Simulation summary

| crystal | space group | method | result | observed |
|---|---|---|---|---|
| SnBr4 | P-43m | HSE06+D3 | crystal density 3.466 g/cm³; mean NN distance 2.448 Å; unit cell dimension a 5.944 Å; mean first-shell distance ⟨R⟩ for the Br site 2.448 Å | SnBr4 (P21/c): density = 3.7 g/cm³ (298 K) |
| HgMg4STe4 | R3m | r2SCAN | crystal density 4.393 g/cm³; mean NN distance 2.698 Å; unit cell dimension a 4.479 Å; lattice constant c 54.85 Å; mean bond length between the Mg site and its 4 nearest neighbours 2.731 Å | - |
| HfSH2 | R-3m | r2SCAN+D3(BJ) | crystal density 7.489 g/cm³; mean NN distance 2.146 Å; unit cell dimension a 3.424 Å; lattice constant c 27.85 Å; mean bond length between the S site and its 7 nearest neighbours 2.639 Å | - |
| CdZn2MgS3Se | Cm | r2SCAN | crystal density 4.092 g/cm³; mean NN distance 2.396 Å; unit cell dimension a 13.21 Å; b-axis length 3.965 Å; lattice constant c 6.964 Å; β (conventional cell) 99.97 ° | - |